Calculated properties

formula  space group  system  functional  remark  stretching force constant between Cl and As (the nearest As) [eV/Å²]  stretching force constant between Cl and Ga (the nearest Ga) [eV/Å²]  stretching force constant between Cl and As (the 2nd nearest As) [eV/Å²]  stretching force constant between Cl and Ga (the 2nd to 3rd nearest Ga) [eV/Å²]
zinc-blende GaAs  F-43m  interstitial Cl, charge +1  r²SCAN  rough, as an atom is too loosely held to be harmonic  9.0  5.9  2.6  1.2